Simulation summary

RbCuZnSe2 (Cmme)
functional: r²SCAN+rVV10
computed lowest direct bandgap: 2.18 eV

C$_4$H$_{10}$ClNO$_3$ (P2$_1$)
functional: HSE06 hybrid DFT
computed lowest direct bandgap: 6.83 eV
computed E$_g$^SOC: 6.81 eV

LiTaO3 (Pnma)
functional: HSE06 hybrid DFT
computed lowest direct bandgap: 4.79 eV
computed E$_g$^SOC: 4.70 eV
computed smallest direct gap including spin–orbit coupling (SOC): 4.70 eV
expt.: LiTaO3 (R3c): smallest direct gap 4.9 eV (298 K), band gap 4.7 eV

LiMgPO4 (Pnma)
functional: HSE06 hybrid DFT
computed lowest direct bandgap: 7.60 eV
computed E$_g$^SOC: 7.60 eV

ZnBeSe2 (Pmn21)
functional: HSE06 hybrid DFT
computed lowest direct bandgap: 3.43 eV
computed E$_g$^SOC: 3.37 eV

La$_4$O$_4$Se$_2$S (Amm2)
functional: HSE06 hybrid DFT
computed lowest direct bandgap: 2.53 eV
computed E$_g$^SOC: 2.49 eV

Sr2MgZrS5 (Cmc21)
functional: HSE06 hybrid DFT
computed lowest direct bandgap: 2.15 eV
computed E$_g$^SOC: 2.07 eV

SrHg2Cl6 (C2/m)
functional: HSE06 hybrid DFT
computed lowest direct bandgap: 3.52 eV
computed E$_g$^SOC: 3.42 eV
computed smallest direct gap including spin–orbit coupling (SOC): 3.51 eV

ZnPaMo2O8 (I-4)
functional: HSE06 hybrid DFT
computed lowest direct bandgap: 1.63 eV

NaPbCrCl6 (P-31c)
functional: HSE06 hybrid DFT
computed lowest direct bandgap: 3.25 eV
computed E$_g$^SOC: 3.22 eV

Pb2In(PO4)(P2O7) (P21/c)
functional: HSE06 hybrid DFT
computed lowest direct bandgap: 5.80 eV
computed E$_g$^SOC: 5.33 eV
computed smallest direct gap including spin–orbit coupling (SOC): 5.36 eV

Na$_4$LiFeF$_8$ (Cmmm)
functional: HSE06 hybrid DFT
computed lowest direct bandgap: 5.94 eV